LAK on r2SCAN geometries predicts that an O atom (bonded to 1 In, 1 Ga and 1 Zn; to 1 In, 1 Ga and 2 Zn without the defect; 2.96 Å from the defect) at interstitial H (charge -1; as H on metal; nearest metals Zn at 1.7 Å, In at 2.0 Å, Ga at 2.4 Å, Zn at 3.0 Å and Ga at 3.1 Å) in amorphous InGaZnO$_{4}$ quenched at 3 K/ps (remark: such values missed their lab check; a learned potential made the glass; usually not the lowest form at this charge) has a ¹⁷O quadrupole coupling C_Q (eQV_zz/h) of 3.11 MHz.